Calculated properties

| formula | symmetry | case | functional | remark | ²⁷Al principal hyperfine constant Aii (smallest in magnitude) [MHz] | intermediate-magnitude principal value of the ²⁷Al hyperfine tensor [MHz] | largest-magnitude principal component of A(²⁷Al) [MHz] |
|---|---|---|---|---|---|---|---|
| wurtzite AlN | P63mc | C on Al's site, charge 0, spin 1/2, about Cs symmetry, nucleus: Al with 4 N at 1.85 to 1.99 Å, 3.06 Å from the atom with the most spin, mean of 2 alike | HSE06 | the isotropic part lacks core polarization | 13.1 | 13.6 | 17.6 |
| corundum (Al2O3) | - | hydrogen–magnesium complex (H(i)–Mg(Al)), charge -1, spin 1/2, about C3 symmetry, nucleus: Al with 6 O at 1.86 to 1.98 Å, 3.66 Å from the atom with the most spin, mean of 3 alike | HSE06 | this charge is never the stable one; the isotropic part lacks core polarization | 4.41 | 4.63 | 6.59 |